Calculated properties

According to ωB97M-V//PBE0-D3(BJ), the gas-phase reaction [AlI3]2 → 2 AlI3 has an enthalpy change of dissociation at 298 K of 105.1 kJ mol⁻¹, a Gibbs free energy of reaction at 298 K and 1 bar of 52 kJ mol⁻¹, a Gibbs free energy of reaction at 500 K and 1 bar of 11 kJ mol⁻¹ and a Gibbs free energy of reaction at 700 K and 1 bar of -30 kJ mol⁻¹.